cubic perovskite cesium cadmium fluoride by r2SCAN -> gap slope with pressure 34.6 meV/GPa, calculated gap slope with log volume -2.26 eV, calculated least direct gap slope with log volume -6.74 eV, hydrostatic bulk modulus 65.3 GPa [experiment: bulk modulus 63.31 GPa (cubic perovskite, 298 K, adiabatic, from single-crystal elastic constants, ultrasonic pulse)]